- La-Y-Ni compound LaY$_2$Ni$_9$ (space group R-3m, #166), (01-12) slab, 3 Ni termination above Y: r2SCAN vertical relaxation of surface nickel (negative towards the centre of the slab) -0.22 Å
- barium bismuth selenide (Ba$_3$Bi$_2$Se$_6$) (space group C2/m, #12), (001) slab, half a plane of Se termination above Bi: r²SCAN+rVV10 vertical relaxation of surface selenium (negative towards the centre of the slab) -0.03 Å
- La2Ag3InGa4 (space group P-4m2), (112) surface, ending in Ag over Ga: r2SCAN vertical relaxation of surface silver (negative towards the centre of the slab) -0.31 Å
- paraelectric hexagonal YMnO$_3$ (space group P6$_3$/mmc, #194), (11-20) slab, YMnO$_3$ termination above YMnO$_3$: r²SCAN+U vertical relaxation of surface yttrium (negative towards the centre of the slab) -0.11 Å, vertical relaxation of surface manganese (negative towards the centre of the slab) -0.38 Å
- La$_4$AsSe$_3$ (space group I4/mmm, #139), (100) slab, La$_4$AsSe$_3$ termination above La$_4$AsSe$_3$: r²SCAN+rVV10 vertical relaxation of surface selenium (negative towards the centre of the slab) 0.10 Å, vertical relaxation of surface lanthanum (negative towards the centre of the slab) -0.15 Å, vertical relaxation of surface arsenic (negative towards the centre of the slab) 0.05 Å
- Bi$_3$GeS$_6$ (space group Cmc2$_1$, #36), (110) slab, S termination above Bi: r²SCAN+rVV10 vertical relaxation of surface sulfur (negative towards the centre of the slab) -0.11 Å
- manganese scandium selenide (MnSc$_2$Se$_4$) (space group Fd-3m, #227), (111) slab, half a plane of Sc termination above Mn: r2SCAN vertical relaxation of surface scandium (negative towards the centre of the slab) -0.55 Å
- zinc-blende CdO, (100) slab, half a plane of Cd termination above O: r2SCAN vertical relaxation of surface cadmium (negative towards the centre of the slab) -0.73 Å
- rock-salt NaBr (space group Fm-3m, #225), (100) slab, NaBr termination above NaBr: r²SCAN+rVV10 vertical relaxation of surface sodium (negative towards the centre of the slab) -0.07 Å, vertical relaxation of surface bromine (negative towards the centre of the slab) 0.06 Å
- α-Ta$_2$C (space group P-3m1, #164), (0001) slab, Ta termination above C: r2SCAN vertical relaxation of surface tantalum (negative towards the centre of the slab) -0.02 Å
- AuCu3-type LaPd$_3$, (111) slab, LaPd$_3$ termination above LaPd$_3$: r2SCAN vertical relaxation of surface lanthanum (negative towards the centre of the slab) 0.15 Å, vertical relaxation of surface palladium (negative towards the centre of the slab) -0.12 Å
- chalcopyrite CdGeAs$_2$, (110) slab, As termination above CdGe: r²SCAN+rVV10 vertical relaxation of surface arsenic (negative towards the centre of the slab) 0.38 Å
- Cs(C2HO4)(C2H2O4)·2H2O (space group P-1), (10-1) surface, ending in O over 2 H: r²SCAN+rVV10 vertical relaxation of surface oxygen (negative towards the centre of the slab) -0.07 Å
- wurtzite CdSe, (11-20) slab, CdSe termination above CdSe: r²SCAN+rVV10 vertical relaxation of surface cadmium (negative towards the centre of the slab) -0.53 Å, vertical relaxation of surface selenium (negative towards the centre of the slab) 0.18 Å
- La-Mg-Fe-Al compound LaMgFe$_2$Al$_7$ (space group Pbam, #55), (100) slab, Al termination above Mg: r2SCAN vertical relaxation of surface aluminum (negative towards the centre of the slab) -0.11 Å
- AuPO$_4$ (space group C2/c, #15), (001) slab, half a plane of Au termination above O: r2SCAN vertical relaxation of surface gold (negative towards the centre of the slab) -0.47 Å